{"formula": "VTa5", "sg": "Cmmm, no. 65", "xc": "r²SCAN", "cell volume per atom [Å³/atom]": 17.5}